Simulation summary

When YNiP₂ in I-4m2, no. 119 is calculated with SOGGA11, the computed band gap is 0.00 eV. We ran HISS on PdPtAgGa in I4/mmm, no. 139 and found that its computed band gap is 0.00 eV. We ran PBEsol on Al₄As₃Sb in Pmm2, no. 25 (+1% (001) biaxial strain, out-of-plane dimension fixed) and found that its computed band gap is 0.76 eV. When ZnGa2SiN4 in I-42m (on the lattice of ZnIn2SiN4) is calculated with PBEsol, the computed band gap is 1.38 eV. When In₃Al₂AsSb₄ in R3m, no. 160 (pressurized to 1 GPa) is calculated with HSE06, the computed band gap is 0.36 eV. We ran WC+SOC on L12 Pt₃Ag in Pm-3m, no. 221 and found that its computed band gap is 0.00 eV. When Cd6Te5Se in Cm is calculated with TPSSh, the computed band gap is 1.26 eV. We ran rSCAN on Li₂Te (dilithium telluride) in P6₃/mmc, no. 194 and found that its computed band gap is 2.46 eV. When NaVOCl4 in C2 is calculated with DD-r2SCANH+SOC, the computed band gap is 3.17 eV. When TaPO₅ in P4/nmm, no. 129 (pressurized to 5 GPa) is calculated with HSE06, the computed band gap is 5.40 eV. We ran HSE06 on TiS₂ (titanium(IV) sulfide) in I4/m, no. 87 and found that its computed band gap is 1.01 eV. Experiment gives TiS2 (P-3m1) a band gap of 0.2 eV (approximate, degenerate semiconductor). When TaCu₂ in P6₃/mmc, no. 194 is calculated with HSE06, the computed band gap is 0.00 eV. We ran mTASK on MgV₂O₆ (magnesium metavanadate) in C2/m, no. 12 (uniaxially strained by -2.4% along [100]) (remark: doubtful: a label or description may not fit the structure that was computed) and found that its computed band gap is 3.56 eV. When BaSrLaTaO6 in Cm is calculated with mBJ, the computed band gap is 4.97 eV. When CsRb2I3 in P-3m1 is calculated with r²SCAN, the computed band gap is 4.44 eV. When ZrAs in P63/mmc (started as NiAs type) is calculated with HSE03+SOC, the computed band gap is 0.00 eV. When PtAgCuAl₃ in Pmm2, no. 25 is calculated with HISS, the computed band gap is 0.00 eV. We ran HSE06 on wurtzite ZnO in P63mc and found that its computed band gap is 2.51 eV. When it is measured, the band gap is 3.37 eV (wurtzite, bulk). When Na₂ScO₆I in R-3, no. 148 is calculated with HSE06, the computed band gap is 4.42 eV. When TiZr3 in P4/mmm (on the lattice of TiTa3) is calculated with r²SCAN, the computed band gap is 0.00 eV. In the lab, unstrained Ti0.25Zr0.75 (alloy, α (hcp), P63/mmc) shows a band gap of 0 eV (a metal, no gap). We ran PBEsol on SrTaIr₂Al in I-4m2, no. 119 and found that its computed band gap is 0.00 eV. We ran rev-vdW-DF2 on Ta₄Pd₃Pt₃ in Cmmm, no. 65 and found that its computed band gap is 0.00 eV. We ran vdW-DF-cx on CaC2-type barium dioxide ([001], [110] shear strain component = +4.5%) and found that its computed band gap is 2.12 eV. We ran PBE0 on Al₅N₂PAs₂ in R3m, no. 160 (pressurized to 2 GPa) and found that its computed band gap is 0.61 eV.